Simulation summary

Compound & Case & Theory & Remark & Transition level above valence band of amorphous In3GaZn2O8 (+4/+2) [eV] \\
\hline
an O vacancy with added 2 H near the interface of amorphous HfO2 on amorphous In3GaZn2O8 & 0.5 Å into the amorphous In3GaZn2O8 from interface 2 & HISS & one site in one model; the glass itself may hold the carrier; the passivant doesn't stay bonded at the defect; the defect moves or rebonds away from this site; its depth differs with its charge; the same calculation in HSE06 missed its lab check & 2.99 \\